Calculated properties

TiN (Fm-3m) (in uniaxial strain normal to (111), lateral lattice held) was studied in r2SCAN meta-GGA (remark: past the first instability in r2SCAN), where its normal stress σ along the in-plane [11̄0] direction at the highest point of the stress-strain curve (σ > 0 in tension) equals 12.3 GPa, its in-plane normal stress perpendicular to [11̄0] at maximum stress (tension positive) equals 12.3 GPa, its shortest Ti–N bond length at peak stress among bonds present in the unstrained crystal equals 2.47 Å and its d_max(Ti–N) at peak stress over pairs that are neighbors at zero strain equals 2.47 Å.
Within r2SCAN meta-GGA, cubic Ge (Fd3̄m, no. 227) (under uniaxial strain perpendicular to (100), in-plane lattice parameters fixed) is found to have a normal stress σ along the in-plane [010] direction at the highest point of the stress-strain curve (σ > 0 in tension) of 3.77 GPa, an in-plane normal stress perpendicular to [010] at maximum stress (tension positive) of 3.77 GPa, a smallest germanium–germanium separation at maximum stress between atoms that were neighbours at zero strain of 2.73 Å and a largest separation of initially neighboring germanium atoms at the highest stress reached of 2.73 Å.
Within r2SCAN meta-GGA, cubic Si (Fd3̄m, no. 227) (isotropic in-plane tensile strain, (110) orientation, out-of-plane lattice spacing optimized) is found to have a normal stress σ along the in-plane [001] direction at the highest point of the stress-strain curve (σ > 0 in tension) of 19.2 GPa, an in-plane normal stress perpendicular to [001] at maximum stress (tension positive) of 18.2 GPa, a smallest silicon–silicon separation at maximum stress between atoms that were neighbours at zero strain of 2.45 Å and a largest separation of initially neighboring silicon atoms at the highest stress reached of 2.78 Å.
Within r2SCAN meta-GGA, LiNbO3 (R3c) (LiNbO3-type structure, in biaxial tension in (0001), equal strains in the plane, free along its normal) (remark: past the first instability in r2SCAN) is found to have a normal stress σ along the in-plane [21̄1̄0] direction at the highest point of the stress-strain curve (σ > 0 in tension) of 11.9 GPa, an in-plane normal stress perpendicular to [21̄1̄0] at maximum stress (tension positive) of 11.9 GPa, a shortest Li–O bond length at peak stress among bonds present in the unstrained crystal of 2.15 Å, a d_max(Li–O) at peak stress over pairs that are neighbors at zero strain of 2.63 Å, a shortest Nb–O bond length at peak stress among bonds present in the unstrained crystal of 1.88 Å and a d_max(Nb–O) at peak stress over pairs that are neighbors at zero strain of 2.18 Å.
Within r2SCAN meta-GGA, hexagonal GaN (P6₃mc, no. 186) (wurtzite, equibiaxial tensile strain in the (112̄0) plane, out-of-plane stress relaxed) (remark: past the first instability in r2SCAN) is found to have a normal stress σ along the in-plane [0001] direction at the highest point of the stress-strain curve (σ > 0 in tension) of 32.9 GPa, an in-plane normal stress perpendicular to [0001] at maximum stress (tension positive) of 36.5 GPa, a shortest Ga–N bond length at peak stress among bonds present in the unstrained crystal of 1.99 Å and a d_max(Ga–N) at peak stress over pairs that are neighbors at zero strain of 2.32 Å.
TiSi2 (Fddd) (C54 structure, axes b < a < c, in biaxial tension in (010), equal strains in the plane, free along its normal) was studied in r2SCAN meta-GGA (remark: past the first instability in r2SCAN), where its normal stress σ along the in-plane [100] direction at the highest point of the stress-strain curve (σ > 0 in tension) equals 14.8 GPa, its in-plane normal stress perpendicular to [100] at maximum stress (tension positive) equals 26.4 GPa, its shortest Ti–Si bond length at peak stress among bonds present in the unstrained crystal equals 2.64 Å, its d_max(Ti–Si) at peak stress over pairs that are neighbors at zero strain equals 3.42 Å, its smallest silicon–silicon separation at maximum stress between atoms that were neighbours at zero strain equals 2.55 Å and its largest separation of initially neighboring silicon atoms at the highest stress reached equals 3.15 Å.
hexagonal SiC (P6₃mc, no. 186) (4H, biaxial tension, εxx = εyy, σzz = 0, z ⊥ (0001)) was studied in r2SCAN meta-GGA, where its normal stress σ along the in-plane [21̄1̄0] direction at the highest point of the stress-strain curve (σ > 0 in tension) equals 48.7 GPa, its in-plane normal stress perpendicular to [21̄1̄0] at maximum stress (tension positive) equals 48.7 GPa, its shortest Si–C bond length at peak stress among bonds present in the unstrained crystal equals 1.87 Å and its d_max(Si–C) at peak stress over pairs that are neighbors at zero strain equals 2.21 Å.
Within r2SCAN meta-GGA, HfO2 (P21/c) (baddeleyite structure, axes a < b < c, β = 100°, in uniaxial strain normal to (001), lateral lattice held) is found to have a normal stress σ along the in-plane [010] direction at the highest point of the stress-strain curve (σ > 0 in tension) of 9.65 GPa, an in-plane normal stress perpendicular to [010] at maximum stress (tension positive) of 6.68 GPa, a shortest Hf–O bond length at peak stress among bonds present in the unstrained crystal of 2.04 Å, a d_max(Hf–O) at peak stress over pairs that are neighbors at zero strain of 2.45 Å, a smallest oxygen–oxygen separation at maximum stress between atoms that were neighbours at zero strain of 2.58 Å and a largest separation of initially neighboring oxygen atoms at the highest stress reached of 2.63 Å.
Within r2SCAN meta-GGA, TaN (P-6m2) (WC-type structure, in biaxial tension in (11-20), equal strains in the plane, free along its normal) is found to have a normal stress σ along the in-plane [0001] direction at the highest point of the stress-strain curve (σ > 0 in tension) of 63.5 GPa, an in-plane normal stress perpendicular to [0001] at maximum stress (tension positive) of 43.7 GPa, a shortest Ta–N bond length at peak stress among bonds present in the unstrained crystal of 2.28 Å and a d_max(Ta–N) at peak stress over pairs that are neighbors at zero strain of 2.63 Å.
cubic CoSi₂ (Fm3̄m, no. 225) (fluorite-type structure, in uniaxial strain normal to (110), lateral lattice held) was studied in r2SCAN meta-GGA (remark: past the first instability in r2SCAN), where its normal stress σ along the in-plane [001] direction at the highest point of the stress-strain curve (σ > 0 in tension) equals 12.4 GPa, its in-plane normal stress perpendicular to [001] at maximum stress (tension positive) equals 13.3 GPa, its shortest Co–Si bond length at peak stress among bonds present in the unstrained crystal equals 2.35 Å, its d_max(Co–Si) at peak stress over pairs that are neighbors at zero strain equals 2.64 Å, its smallest silicon–silicon separation at maximum stress between atoms that were neighbours at zero strain equals 2.49 Å and its largest separation of initially neighboring silicon atoms at the highest stress reached equals 3.00 Å.
tetragonal WSi₂ (I4/mmm, no. 139) (C11b crystal, one-dimensional strain along the normal to (110), laterally clamped) was studied in r2SCAN meta-GGA (remark: past the first instability in r2SCAN), where its normal stress σ along the in-plane [001] direction at the highest point of the stress-strain curve (σ > 0 in tension) equals 8.11 GPa, its in-plane normal stress perpendicular to [001] at maximum stress (tension positive) equals 9.35 GPa, its smallest silicon–silicon separation at maximum stress between atoms that were neighbours at zero strain equals 2.56 Å, its largest separation of initially neighboring silicon atoms at the highest stress reached equals 3.06 Å, its shortest W–Si bond length at peak stress among bonds present in the unstrained crystal equals 2.61 Å and its d_max(W–Si) at peak stress over pairs that are neighbors at zero strain equals 3.03 Å.